{"formula": "the gas-phase dissociative ionization e⁻ + TaOCl3 → TaCl3⁺ + O + 2 e⁻", "xc": "PBE0-D3(BJ)//ωB97X-D3(BJ)", "remark": "not checked against measurements", "thermodynamic threshold energy at 0 K [eV]": 15.51}
{"formula": "dissociative (e,2e) reaction of gas-phase MnCl(CO)4 leading to neutral Mn(CO)4 and the Cl⁺ ion", "xc": "B2GP-PLYP-D3(BJ)//ωB97X-D3(BJ)", "remark": "not checked against measurements; a ground state's spin is unsure; spin-contaminated", "thermodynamic threshold energy at 0 K [eV]": 16.83}
{"formula": "the gas-phase dissociative electron attachment e⁻ + HNCO → NCO + H⁻", "case": "parent molecule: isocyanic acid", "xc": "r²SCAN-D4//ωB97X-D3(BJ)", "remark": "not checked against measurements", "thermodynamic threshold energy at 0 K [eV]": 3.93}
{"formula": "gas-phase ion-pair formation e⁻ + IrCp(C2H4)2 → Ir(C2H4)2⁺ + Cp⁻ + e⁻", "xc": "ωB97M-V//ωB97X-D3(BJ)", "remark": "not checked against measurements; a ground state's spin is unsure", "thermodynamic threshold energy at 0 K [eV]": 9.53}
{"formula": "dissociative electron ionisation of an isolated Hf(OH)2 molecule into Hf(OH)⁺, neutral OH and 2 outgoing electrons", "xc": "CCSD(T)//ωB97X-D3(BJ)", "remark": "not checked against measurements", "thermodynamic threshold energy at 0 K [eV]": 12.17}
{"formula": "dissociative (e,2e) reaction of gas-phase CCl2I2 leading to neutral CCl2I and the I⁺ ion", "xc": "ωB97M-V//ωB97X-D3(BJ)", "thermodynamic threshold energy at 0 K [eV]": 11.87}
{"formula": "gas-phase dissociative ionization e⁻ + YMe2(OH) → YMe(OH) + CH3⁺ + 2 e⁻", "xc": "B2GP-PLYP-D3(BJ)//ωB97X-D3(BJ)", "remark": "not checked against measurements", "thermodynamic threshold energy at 0 K [eV]": 12.45}
{"formula": "the gas-phase ion-pair formation e⁻ + InH2(NH2) → InH2⁺ + NH2⁻ + e⁻", "xc": "ωB97M-V//ωB97X-D3(BJ)", "remark": "not checked against measurements", "thermodynamic threshold energy at 0 K [eV]": 9.29}